First-principles data

Calculations on LiH (space group Fm-3m) (+3% uniaxial strain along [110], other dimensions held) with HSE06@PBE yield a calculated minimum direct band gap of 3.968 eV.
With PBE0, we obtain for ordered WS0.5Se1.5 (space group P-6m2, hexagonal) (remark: doubtful: it includes the strain energy of another functional's geometry) a ΔE relative to the P3m1 configuration of 0.722 meV atom⁻¹.